Relaxed structures from a DFT study of the reaction O-GaCl2* + Sb(SiMe3)3 → O-GaCl(Sb(SiMe3)2)* + SiMe3Cl (ligand swap with a co-reactant; following O-H* + GaCl3 → O-GaCl2* + HCl; the grafted Ga is bonded to one O and one OH of the surface) on α-cristobalite SiO2(101) with 4.9 single silanols per nm²

They can include metastable forms and reference structures, such as a clean host or a free molecule. Learned potentials proposed many of the starting structures, and made any amorphous part.

A slab (Cl2GaH15O64Si32), relaxed in r2SCAN+rVV10 with the first 40 atoms held:
114
Lattice="12.8567 0 0 -2.0524 12.6918 0 0 0 27.5" pbc="T T F"
H 7.08 2.814 6
H 3.353 5.987 6
H -0.375 9.16 6
H 8.755 12.333 6
H 1.73 0.184 6.474
H 10.859 3.357 6.474
H 7.132 6.53 6.474
H 3.405 9.703 6.474
O 5.86 1.102 7.332
O 2.133 4.275 7.332
O 11.262 7.448 7.332
O 7.535 10.621 7.332
Si 6.589 2.542 7.355
Si 2.862 5.715 7.355
Si -0.866 8.888 7.355
Si 8.264 12.061 7.355
Si 2.254 0.294 7.843
O 9.266 0.518 7.774
Si 11.383 3.467 7.843
O 5.539 3.691 7.774
Si 7.656 6.64 7.843
O 1.812 6.864 7.774
Si 3.929 9.813 7.843
O 10.942 10.037 7.774
O 0 2.816 7.898
O 9.129 5.989 7.898
O 5.402 9.162 7.898
O 1.675 12.335 7.898
Si 5.232 0.017 8.345
O 2.383 1.84 8.29
Si 1.505 3.19 8.345
O 11.512 5.013 8.29
Si 10.634 6.363 8.345
O 7.785 8.186 8.29
Si 6.907 9.536 8.345
O 4.058 11.358 8.29
O 7.806 2.577 8.414
O 4.078 5.75 8.414
O 0.351 8.923 8.414
O 9.48 12.096 8.414
Si 1.645 8.063 8.847
Si 9.106 1.719 8.856
O 10.408 2.673 8.866
Si 5.377 4.895 8.859
O 6.682 5.846 8.863
O 2.954 9.014 8.866
Si 10.782 11.237 8.853
O -0.776 12.197 8.861
O 5.234 0.651 9.834
O 1.526 3.838 9.818
O 10.64 7.002 9.825
O 6.979 10.157 9.829
O 1.4 7.473 10.328
O 10.609 10.656 10.346
O 8.917 1.151 10.363
O 5.181 4.371 10.377
O 0.068 2.165 11.222
O 5.513 8.468 11.211
O 1.737 11.667 11.241
Si 4.56 0.393 11.278
Si 0.85 3.583 11.255
O 9.228 5.319 11.259
Si 9.99 6.752 11.277
Si 6.316 9.872 11.261
O 5.273 11.083 11.55
O -0.173 4.784 11.592
O 8.962 7.948 11.628
O 3.58 1.607 11.67
Si 9.401 1.345 11.9
Si 5.647 4.557 11.92
Si 1.905 7.665 11.85
Si 11.088 10.872 11.881
O 3.38 7.022 12.005
O 10.876 0.753 12.145
O 7.123 3.951 12.136
O -0.307 10.243 12.139
O 2.063 9.224 12.23
O -1.647 12.443 12.237
O 9.465 2.899 12.315
Si 4.888 7.481 12.334
O 5.756 0.371 12.389
Si 12.431 1.124 12.371
O 2.012 3.604 12.374
Si 8.671 4.304 12.401
O 5.74 6.111 12.375
O 11.162 6.781 12.387
O 7.425 9.893 12.429
Si 1.244 10.615 12.392
Si 5.04 12.22 12.655
O 8.356 0.5 12.831
Si 3.327 2.762 12.789
Si -0.393 5.898 12.75
O 0.892 6.881 12.835
Si 8.789 9.071 12.794
O 10.012 10.123 12.818
O 4.61 3.743 12.854
O 5 8.36 13.709
O -0.19 1.81 13.828
O 1.554 11.268 13.82
O 8.858 5 13.858
H 5.055 10.446 14.08
O 4.68 11.351 14.061
H 0.708 1.75 14.185
O 2.927 2.136 14.226
H 9.758 5.036 14.208
O -0.746 5.175 14.162
H -0.372 4.303 14.33
H 8.425 7.471 14.311
O 8.679 8.397 14.252
H 4.462 8.141 14.48
H 3.562 1.62 14.745
Ga 2.888 11.307 15.007
Cl 4.997 0.485 16.056
Cl 3.17 9.495 16.123

A slab (C9Cl2GaH42O64SbSi35), relaxed in r2SCAN+rVV10 with the first 40 atoms held:
154
Lattice="12.8567 0 0 -2.0524 12.6918 0 0 0 27.5" pbc="T T F"
H 7.08 2.814 6
H 3.353 5.987 6
H -0.375 9.16 6
H 8.755 12.333 6
H 1.73 0.184 6.474
H 10.859 3.357 6.474
H 7.132 6.53 6.474
H 3.405 9.703 6.474
O 5.86 1.102 7.332
O 2.133 4.275 7.332
O 11.262 7.448 7.332
O 7.535 10.621 7.332
Si 6.589 2.542 7.355
Si 2.862 5.715 7.355
Si -0.866 8.888 7.355
Si 8.264 12.061 7.355
Si 2.254 0.294 7.843
O 9.266 0.518 7.774
Si 11.383 3.467 7.843
O 5.539 3.691 7.774
Si 7.656 6.64 7.843
O 1.812 6.864 7.774
Si 3.929 9.813 7.843
O 10.942 10.037 7.774
O 0 2.816 7.898
O 9.129 5.989 7.898
O 5.402 9.162 7.898
O 1.675 12.335 7.898
Si 5.232 0.017 8.345
O 2.383 1.84 8.29
Si 1.505 3.19 8.345
O 11.512 5.013 8.29
Si 10.634 6.363 8.345
O 7.785 8.186 8.29
Si 6.907 9.536 8.345
O 4.058 11.358 8.29
O 7.806 2.577 8.414
O 4.078 5.75 8.414
O 0.351 8.923 8.414
O 9.48 12.096 8.414
Si 9.107 1.719 8.848
Si 10.776 11.239 8.844
O 10.408 2.677 8.864
Si 5.377 4.892 8.853
O 6.68 5.847 8.864
Si 1.649 8.066 8.856
O 2.954 9.018 8.864
O -0.773 12.189 8.867
O 5.242 0.624 9.845
O 1.574 3.85 9.81
O 10.641 7 9.831
O 6.929 10.162 9.829
O 8.939 1.131 10.343
O 10.531 10.672 10.334
O 5.187 4.315 10.35
O 1.447 7.509 10.36
O 0.164 2.1 11.142
Si 0.901 3.542 11.231
Si 4.644 0.371 11.325
O 9.199 5.345 11.265
Si 10.006 6.747 11.291
O 5.498 8.526 11.311
Si 6.304 9.93 11.294
O 1.848 11.628 11.347
O -0.164 4.703 11.569
O 5.31 11.151 11.642
O 3.612 1.565 11.689
O 9.014 7.955 11.685
Si -1.746 10.84 11.831
Si 9.453 1.359 11.86
Si 5.689 4.512 11.879
Si 1.949 7.655 11.895
O -0.287 10.178 11.93
O 10.932 0.745 12.089
O 7.152 3.868 12.094
O 3.432 7.046 12.065
O 9.573 2.927 12.215
Si 12.485 1.097 12.3
O 5.817 6.074 12.266
O -1.607 12.399 12.254
O 5.835 0.438 12.421
O 2.038 3.559 12.376
Si 8.688 4.27 12.369
O 11.195 6.709 12.389
Si 4.965 7.437 12.393
O 2.04 9.194 12.38
O 7.496 9.957 12.383
Si 1.206 10.585 12.417
Si -0.355 5.822 12.725
O 8.429 0.596 12.844
Si 3.374 2.739 12.779
O 4.642 3.736 12.84
O 0.929 6.797 12.822
Si 8.809 9.116 12.799
O 10.107 10.081 12.849
Si 5.112 12.276 12.786
O -0.135 1.841 13.744
O 8.844 4.877 13.867
O 5.23 7.983 13.9
O 1.188 11.266 13.862
H 0.791 1.864 14.033
H -0.453 4.107 14.135
O -0.659 5.051 14.135
O 2.988 2.134 14.241
H 9.745 5.054 14.16
H 4.755 8.762 14.216
O 4.95 11.495 14.195
O 8.628 8.524 14.3
H 7.776 8.105 14.467
H 10.12 11.947 14.644
H 3.622 1.565 14.702
H 11.332 8.859 14.654
H 4.486 11.947 14.912
H 0.042 8.094 15.004
H 11.402 7.156 15.093
H 10.773 0.104 15.296
C -1.012 8.135 15.288
C 9.497 12.06 15.53
Ga 1.606 11.079 15.593
H 9.01 11.1 15.715
Cl 2.822 9.299 15.977
Cl 4.829 0.215 16.149
H 1.262 1.681 16.182
H -0.341 2.338 16.518
C 0.418 1.635 16.872
H 9.231 9.009 17.013
Si 10.479 12.62 17.001
Si -1.201 8.521 17.086
Sb -0.4 10.971 17.27
H 9.549 7.387 17.613
C 9.885 8.428 17.665
H 0.772 1.975 17.847
H 0.976 7.622 17.838
H -0.313 6.426 17.994
C -0.064 7.482 18.141
H 10.656 0.438 18.504
C 9.475 12.471 18.574
H 9.762 8.77 18.694
H 9.11 11.454 18.724
H 3.014 11.03 18.79
H 3.435 1.008 18.977
H -0.155 7.704 19.205
H 2.309 9.515 19.346
H 12.099 0.077 19.455
C 2.37 10.585 19.551
Si 0.69 11.391 19.563
C 2.878 0.546 19.795
H 1.896 1.019 19.851
H 2.849 10.721 20.525
H 3.406 0.762 20.728
H -0.516 9.563 20.749
C -0.415 10.642 20.875
H -1.416 11.078 20.858
H 0.013 10.824 21.866

A slab (C9Cl2GaH42O64SbSi35), relaxed in r2SCAN+rVV10 with the first 40 atoms held:
154
Lattice="12.8567 0 0 -2.0524 12.6918 0 0 0 27.5" pbc="T T F"
H 7.08 2.814 6
H 3.353 5.987 6
H -0.375 9.16 6
H 8.755 12.333 6
H 1.73 0.184 6.474
H 10.859 3.357 6.474
H 7.132 6.53 6.474
H 3.405 9.703 6.474
O 5.86 1.102 7.332
O 2.133 4.275 7.332
O 11.262 7.448 7.332
O 7.535 10.621 7.332
Si 6.589 2.542 7.355
Si 2.862 5.715 7.355
Si -0.866 8.888 7.355
Si 8.264 12.061 7.355
Si 2.254 0.294 7.843
O 9.266 0.518 7.774
Si 11.383 3.467 7.843
O 5.539 3.691 7.774
Si 7.656 6.64 7.843
O 1.812 6.864 7.774
Si 3.929 9.813 7.843
O 10.942 10.037 7.774
O 0 2.816 7.898
O 9.129 5.989 7.898
O 5.402 9.162 7.898
O 1.675 12.335 7.898
Si 5.232 0.017 8.345
O 2.383 1.84 8.29
Si 1.505 3.19 8.345
O 11.512 5.013 8.29
Si 10.634 6.363 8.345
O 7.785 8.186 8.29
Si 6.907 9.536 8.345
O 4.058 11.358 8.29
O 7.806 2.577 8.414
O 4.078 5.75 8.414
O 0.351 8.923 8.414
O 9.48 12.096 8.414
Si 10.777 11.24 8.844
Si 9.107 1.719 8.85
O 10.408 2.676 8.865
Si 5.377 4.894 8.857
O 6.682 5.846 8.864
Si 1.647 8.066 8.852
O 2.956 9.013 8.866
O -0.773 12.19 8.866
O 1.573 3.849 9.808
O 10.647 6.995 9.832
O 6.951 10.155 9.833
O 5.241 0.613 9.85
O 8.933 1.138 10.346
O 1.409 7.505 10.349
O 10.542 10.671 10.335
O 5.183 4.345 10.366
O 0.168 2.081 11.133
Si 0.902 3.524 11.227
O 9.214 5.31 11.245
Si 4.655 0.342 11.334
Si 10.009 6.719 11.285
O 5.545 8.461 11.261
Si 6.317 9.887 11.288
O 1.85 11.601 11.34
O -0.171 4.678 11.568
O 5.298 11.085 11.637
O 3.628 1.536 11.712
O 9.005 7.918 11.681
Si -1.746 10.837 11.836
Si 9.439 1.339 11.871
Si 5.67 4.522 11.903
Si 1.917 7.636 11.878
O 3.402 7.014 12.006
O -0.29 10.175 11.955
O 10.927 0.745 12.084
O 7.14 3.895 12.11
Si 12.48 1.093 12.3
O 9.538 2.903 12.26
O 5.773 6.076 12.344
O -1.614 12.393 12.268
O 5.85 0.381 12.425
O 2.042 3.541 12.366
Si 8.683 4.267 12.372
O 11.19 6.684 12.391
Si 4.915 7.447 12.356
O 2.028 9.165 12.383
O 7.485 9.899 12.407
Si 1.212 10.57 12.427
Si -0.363 5.792 12.727
O 8.43 0.539 12.837
Si 3.37 2.715 12.79
O 0.922 6.769 12.82
Si 8.822 9.079 12.798
O 10.093 10.074 12.836
Si 5.119 12.212 12.793
O 4.634 3.719 12.851
O -0.143 1.851 13.737
O 5.044 8.211 13.79
O 8.855 4.925 13.851
O 1.23 11.248 13.869
H 0.779 1.862 14.04
H -0.465 4.07 14.129
O -0.668 5.016 14.133
O 2.959 2.131 14.249
H 9.765 5.032 14.156
O 4.958 11.509 14.24
O 8.712 8.47 14.299
H 5.037 10.549 14.275
H 8.072 7.764 14.43
H 4.296 8.214 14.401
H 3.583 1.579 14.749
H 11.381 8.815 14.668
H 10.148 11.932 14.658
H 0.112 8.093 15.01
H 11.499 7.114 15.112
C -0.941 8.106 15.301
H 10.791 0.042 15.352
Ga 1.687 11.146 15.598
C 9.537 12.013 15.556
H 9.075 11.039 15.731
Cl 2.906 9.344 16.014
Cl 4.729 0.329 16.202
H 1.285 1.64 16.174
H -0.318 2.286 16.54
C 0.454 1.59 16.879
H 9.299 8.959 17.039
Si 10.531 12.569 17.023
Si -1.125 8.493 17.101
Sb -0.332 10.939 17.272
H 9.636 7.334 17.623
C 9.961 8.378 17.682
H 0.825 1.933 17.847
H 1.058 7.611 17.863
H -0.215 6.394 17.981
C 0.017 7.45 18.148
H 10.723 0.394 18.541
C 9.537 12.419 18.601
H 9.838 8.71 18.715
H 9.162 11.404 18.748
H 3.072 11.148 18.784
H 3.362 1.045 18.985
H -0.091 7.653 19.215
H 2.448 9.602 19.356
H 12.17 0.014 19.479
C 2.456 10.676 19.552
Si 0.739 11.397 19.567
C 2.838 0.556 19.808
H 1.834 0.979 19.878
H 2.933 10.843 20.522
H 3.365 0.794 20.736
H -0.365 9.51 20.761
C -0.325 10.594 20.882
H -1.348 10.973 20.861
H 0.089 10.803 21.872

A slab (C9Cl2GaH42O64SbSi35), relaxed in r2SCAN+rVV10 with the first 40 atoms held:
154
Lattice="12.8567 0 0 -2.0524 12.6918 0 0 0 27.5" pbc="T T F"
H 7.08 2.814 6
H 3.353 5.987 6
H -0.375 9.16 6
H 8.755 12.333 6
H 1.73 0.184 6.474
H 10.859 3.357 6.474
H 7.132 6.53 6.474
H 3.405 9.703 6.474
O 5.86 1.102 7.332
O 2.133 4.275 7.332
O 11.262 7.448 7.332
O 7.535 10.621 7.332
Si 6.589 2.542 7.355
Si 2.862 5.715 7.355
Si -0.866 8.888 7.355
Si 8.264 12.061 7.355
Si 2.254 0.294 7.843
O 9.266 0.518 7.774
Si 11.383 3.467 7.843
O 5.539 3.691 7.774
Si 7.656 6.64 7.843
O 1.812 6.864 7.774
Si 3.929 9.813 7.843
O 10.942 10.037 7.774
O 0 2.816 7.898
O 9.129 5.989 7.898
O 5.402 9.162 7.898
O 1.675 12.335 7.898
Si 5.232 0.017 8.345
O 2.383 1.84 8.29
Si 1.505 3.19 8.345
O 11.512 5.013 8.29
Si 10.634 6.363 8.345
O 7.785 8.186 8.29
Si 6.907 9.536 8.345
O 4.058 11.358 8.29
O 7.806 2.577 8.414
O 4.078 5.75 8.414
O 0.351 8.923 8.414
O 9.48 12.096 8.414
Si 10.777 11.24 8.844
Si 9.107 1.719 8.851
O 10.408 2.676 8.864
Si 5.377 4.893 8.856
O 6.681 5.846 8.864
Si 1.647 8.066 8.852
O 2.956 9.014 8.866
O -0.773 12.19 8.866
O 5.241 0.615 9.849
O 1.569 3.851 9.809
O 10.644 6.996 9.832
O 6.949 10.157 9.832
O 8.937 1.133 10.345
O 1.416 7.504 10.349
O 10.543 10.669 10.334
O 5.184 4.338 10.363
O 0.176 2.079 11.139
Si 0.905 3.524 11.231
Si 4.658 0.345 11.335
O 9.219 5.31 11.25
Si 10.011 6.721 11.287
O 5.549 8.461 11.262
Si 6.317 9.888 11.287
O 1.858 11.602 11.346
O -0.17 4.675 11.578
O 5.297 11.085 11.641
O 3.628 1.536 11.713
O 9.007 7.919 11.686
Si -1.74 10.833 11.834
Si 9.448 1.335 11.868
Si 5.678 4.514 11.897
Si 1.926 7.636 11.877
O -0.283 10.172 11.947
O 3.411 7.016 12.009
O 10.935 0.74 12.084
O 7.147 3.884 12.1
Si 12.488 1.088 12.304
O 9.548 2.899 12.253
O 5.786 6.07 12.33
O -1.606 12.388 12.265
O 5.856 0.392 12.421
O 2.05 3.546 12.365
Si 8.688 4.261 12.372
O 11.197 6.689 12.387
Si 4.928 7.439 12.355
O 2.037 9.166 12.381
O 7.487 9.906 12.404
Si 1.217 10.568 12.428
Si -0.358 5.796 12.73
O 8.44 0.535 12.835
Si 3.375 2.717 12.791
O 4.642 3.717 12.85
O 0.93 6.77 12.818
Si 8.822 9.084 12.799
O 10.1 10.069 12.834
Si 5.12 12.218 12.792
O -0.135 1.839 13.743
O 5.076 8.18 13.8
O 8.85 4.907 13.855
O 1.225 11.24 13.873
H 0.787 1.853 14.045
O -0.665 5.035 14.144
O 2.962 2.133 14.25
H -0.458 4.091 14.152
H 9.756 5.031 14.162
O 4.94 11.523 14.241
O 8.697 8.489 14.306
H 5.096 10.575 14.302
H 4.309 8.25 14.385
H 7.967 7.882 14.464
H 3.586 1.58 14.749
H 11.385 8.917 14.671
H 10.226 11.919 14.673
H 0.062 8.066 14.949
H 11.377 7.197 15.033
C -0.982 8.142 15.261
H 8.791 12.679 15.361
Ga 1.714 11.135 15.594
C 9.6 11.969 15.563
H 9.155 10.982 15.71
Cl 2.948 9.336 15.987
Cl 4.739 0.326 16.2
H 1.293 1.614 16.206
H -0.311 2.241 16.603
C 0.473 1.547 16.922
Si 10.57 12.517 17.048
Si -1.101 8.464 17.079
H 9.328 8.966 17.123
Sb -0.283 10.898 17.29
H 9.661 7.313 17.624
H 1.094 7.531 17.73
C 10.005 8.348 17.716
H 0.854 1.882 17.889
H -0.192 6.33 17.871
C 0.063 7.378 18.054
H 10.733 0.289 18.551
C 9.563 12.338 18.615
H 9.922 8.638 18.766
H 3.118 11.015 18.795
H 9.215 11.313 18.756
H 3.454 0.956 19.015
H 0.003 7.556 19.129
H 2.457 9.484 19.366
H 10.129 12.635 19.5
C 2.493 10.557 19.564
Si 0.792 11.316 19.589
C 2.93 0.472 19.842
H 1.935 0.914 19.925
H 2.979 10.71 20.533
H 3.473 0.695 20.765
H -0.346 9.437 20.759
C -0.291 10.519 20.891
H -1.308 10.914 20.867
H 0.12 10.713 21.886

A slab (C9Cl2GaH42O64SbSi35), relaxed in r2SCAN+rVV10 with the first 40 atoms held:
154
Lattice="12.8567 0 0 -2.0524 12.6918 0 0 0 27.5" pbc="T T F"
H 7.08 2.814 6
H 3.353 5.987 6
H -0.375 9.16 6
H 8.755 12.333 6
H 1.73 0.184 6.474
H 10.859 3.357 6.474
H 7.132 6.53 6.474
H 3.405 9.703 6.474
O 5.86 1.102 7.332
O 2.133 4.275 7.332
O 11.262 7.448 7.332
O 7.535 10.621 7.332
Si 6.589 2.542 7.355
Si 2.862 5.715 7.355
Si -0.866 8.888 7.355
Si 8.264 12.061 7.355
Si 2.254 0.294 7.843
O 9.266 0.518 7.774
Si 11.383 3.467 7.843
O 5.539 3.691 7.774
Si 7.656 6.64 7.843
O 1.812 6.864 7.774
Si 3.929 9.813 7.843
O 10.942 10.037 7.774
O 0 2.816 7.898
O 9.129 5.989 7.898
O 5.402 9.162 7.898
O 1.675 12.335 7.898
Si 5.232 0.017 8.345
O 2.383 1.84 8.29
Si 1.505 3.19 8.345
O 11.512 5.013 8.29
Si 10.634 6.363 8.345
O 7.785 8.186 8.29
Si 6.907 9.536 8.345
O 4.058 11.358 8.29
O 7.806 2.577 8.414
O 4.078 5.75 8.414
O 0.351 8.923 8.414
O 9.48 12.096 8.414
Si 9.109 1.719 8.849
Si 10.777 11.238 8.844
O 10.408 2.679 8.863
Si 5.378 4.892 8.85
O 6.679 5.848 8.864
Si 1.651 8.066 8.857
O 2.953 9.02 8.863
O -0.775 12.191 8.866
O 5.24 0.622 9.846
O 1.541 3.837 9.822
O 10.646 7.011 9.824
O 6.922 10.177 9.819
O 8.954 1.131 10.343
O 5.191 4.305 10.343
O 10.545 10.656 10.331
O 1.466 7.511 10.365
O 0.132 2.144 11.236
Si 4.622 0.409 11.323
Si 0.888 3.577 11.267
O 9.202 5.366 11.262
Si 9.992 6.776 11.277
O 5.454 8.571 11.299
Si 6.271 9.969 11.274
O 1.781 11.691 11.367
O -0.149 4.764 11.615
O 8.978 7.979 11.632
O 5.289 11.205 11.596
O 3.62 1.635 11.657
Si 11.094 10.836 11.838
Si 9.453 1.377 11.864
Si 5.7 4.535 11.863
Si 1.954 7.698 11.901
O -0.304 10.178 11.987
O 10.917 0.748 12.133
O 7.16 3.89 12.093
O 3.427 7.073 12.117
O 9.583 2.949 12.194
O 5.831 6.107 12.2
O -1.621 12.396 12.24
O 2.064 9.248 12.337
O 5.803 0.456 12.43
Si 12.471 1.092 12.359
O 2.041 3.602 12.4
Si 8.697 4.289 12.366
O 11.174 6.774 12.384
Si 4.973 7.46 12.382
O 7.462 9.995 12.362
Si 1.195 10.614 12.435
Si -0.37 5.905 12.746
O 8.396 0.645 12.835
Si 3.387 2.784 12.774
O 4.649 3.79 12.842
O 0.907 6.89 12.841
Si 8.762 9.126 12.757
O 10.068 10.076 12.835
Si 5.097 12.308 12.763
O -0.135 1.745 13.839
O 8.854 4.889 13.865
O 5.312 7.982 13.884
O 1.199 11.25 13.902
H 0.793 1.768 14.117
O 3.044 2.141 14.229
H 9.753 5.063 14.169
O -0.704 5.194 14.178
O 8.523 8.494 14.237
O 4.971 11.486 14.152
H -0.385 4.292 14.291
H 4.796 8.71 14.258
H 7.631 8.144 14.369
H -0.832 9.047 14.417
H 3.705 1.573 14.652
H 10.789 7.868 14.86
H 4.612 11.955 14.916
H 10.296 11.759 14.961
C -1.321 8.554 15.26
H 8.814 10.847 15.267
Ga 1.788 11.08 15.587
C 9.743 11.201 15.718
H -0.568 7.969 15.795
Cl 3.051 9.305 15.861
Cl 4.974 0.254 16.094
H 1.867 1.902 16.411
Si 10.724 9.774 16.403
H 0.174 1.389 16.455
H 9.483 11.89 16.526
C 1.009 1.738 17.066
H 8.912 8.435 17.35
Sb -0.064 10.952 17.424
H 0.728 2.706 17.493
H 1.552 7.635 17.756
C 9.792 8.922 17.78
H 10.394 8.152 18.266
Si 1.404 0.553 18.443
H -0.034 7.365 18.491
H 9.45 9.627 18.541
C 0.976 7.734 18.677
H 3.326 10.015 18.72
H 3.772 1.17 18.821
H 9.857 12.623 18.959
Si 0.973 9.499 19.278
C 2.877 1.115 19.443
H 1.434 7.09 19.434
C 12.768 0.277 19.538
C 2.7 10.122 19.607
H 2.685 2.112 19.85
H 2.703 11.173 19.902
H 12.484 1.218 20.018
H 3.079 0.445 20.28
H -1.945 12.236 20.323
H 3.154 9.542 20.416
H -1.142 9.41 20.592
C -0.106 9.684 20.798
H -0.094 10.708 21.176
H 0.262 9.031 21.595

A slab (C6ClGaH33O64SbSi34), relaxed in r2SCAN+rVV10 with the first 40 atoms held:
140
Lattice="12.8567 0 0 -2.0524 12.6918 0 0 0 27.5" pbc="T T F"
H 7.08 2.814 6
H 3.353 5.987 6
H -0.375 9.16 6
H 8.755 12.333 6
H 1.73 0.184 6.474
H 10.859 3.357 6.474
H 7.132 6.53 6.474
H 3.405 9.703 6.474
O 5.86 1.102 7.332
O 2.133 4.275 7.332
O 11.262 7.448 7.332
O 7.535 10.621 7.332
Si 6.589 2.542 7.355
Si 2.862 5.715 7.355
Si -0.866 8.888 7.355
Si 8.264 12.061 7.355
Si 2.254 0.294 7.843
O 9.266 0.518 7.774
Si 11.383 3.467 7.843
O 5.539 3.691 7.774
Si 7.656 6.64 7.843
O 1.812 6.864 7.774
Si 3.929 9.813 7.843
O 10.942 10.037 7.774
O 0 2.816 7.898
O 9.129 5.989 7.898
O 5.402 9.162 7.898
O 1.675 12.335 7.898
Si 5.232 0.017 8.345
O 2.383 1.84 8.29
Si 1.505 3.19 8.345
O 11.512 5.013 8.29
Si 10.634 6.363 8.345
O 7.785 8.186 8.29
Si 6.907 9.536 8.345
O 4.058 11.358 8.29
O 7.806 2.577 8.414
O 4.078 5.75 8.414
O 0.351 8.923 8.414
O 9.48 12.096 8.414
Si 1.646 8.065 8.848
Si 9.105 1.718 8.858
O 10.408 2.673 8.866
Si 5.377 4.894 8.858
O 6.682 5.846 8.865
O 2.956 9.013 8.866
Si 10.781 11.238 8.852
O -0.775 12.196 8.863
O 5.238 0.664 9.827
O 1.529 3.839 9.815
O 10.643 6.994 9.83
O 6.981 10.153 9.83
O 1.4 7.489 10.335
O 10.596 10.662 10.348
O 8.92 1.15 10.366
O 5.176 4.362 10.373
O 0.072 2.152 11.211
Si 0.852 3.571 11.247
O 5.535 8.457 11.227
O 1.763 11.645 11.196
Si 4.572 0.382 11.271
O 9.232 5.307 11.265
Si 9.997 6.737 11.282
Si 6.324 9.87 11.267
O -0.177 4.767 11.584
O 8.972 7.933 11.642
O 5.28 11.072 11.561
O 3.572 1.579 11.672
Si 9.395 1.333 11.908
Si 5.641 4.537 11.917
Si 1.91 7.67 11.857
Si 11.093 10.871 11.876
O 3.386 7.031 12
O 7.12 3.935 12.128
O -0.298 10.245 12.109
O 10.876 0.749 12.154
O 9.463 2.888 12.328
Si 4.898 7.468 12.341
O 2.054 9.223 12.27
O -1.649 12.437 12.252
O 5.769 0.367 12.374
Si 12.431 1.122 12.369
O 2.013 3.593 12.366
Si 8.664 4.291 12.401
O 5.736 6.089 12.377
O 11.169 6.761 12.396
O 7.446 9.893 12.427
Si 1.253 10.634 12.375
Si -0.381 5.878 12.746
Si 5.035 12.202 12.679
O 8.358 0.486 12.839
Si 3.321 2.739 12.784
O 4.608 3.718 12.849
O 0.901 6.862 12.831
Si 8.802 9.068 12.794
O 10.037 10.107 12.828
O 5.016 8.321 13.732
O -0.179 1.823 13.821
O 1.541 11.347 13.774
O 8.842 4.991 13.861
H 5.033 10.421 14.056
O 4.683 11.333 14.073
H 0.732 1.782 14.153
O 2.902 2.126 14.221
H 9.745 5.037 14.201
O -0.707 5.135 14.158
H -0.398 4.226 14.256
H 8.395 7.481 14.305
O 8.69 8.396 14.261
H 4.458 8.069 14.486
H -0.422 8.831 14.452
H 3.536 1.586 14.724
Ga 2.806 11.229 15.078
C -0.679 8.447 15.442
H -0.447 7.381 15.464
H 11.096 8.565 15.562
H -0.146 11.598 15.788
Cl 5.044 0.566 15.919
Sb 2.775 9.039 16.404
Si 0.217 9.361 16.795
C -0.281 11.165 16.782
H -1.345 11.238 17.032
H 5.32 11.635 17.388
H 0.278 11.768 17.499
H 6.068 10.055 17.652
C 5.419 10.811 18.097
H 0.131 7.534 18.481
C -0.164 8.585 18.458
H -1.241 8.633 18.647
Si 3.746 10.105 18.553
H 2.527 12.272 18.587
H 5.918 11.199 18.99
H 0.342 9.096 19.279
C 2.669 11.447 19.287
H 4.587 7.922 19.408
H 1.688 11.073 19.583
C 3.941 8.714 19.792
H 2.978 8.266 20.045
H 3.157 11.847 20.182
H 4.386 9.093 20.717
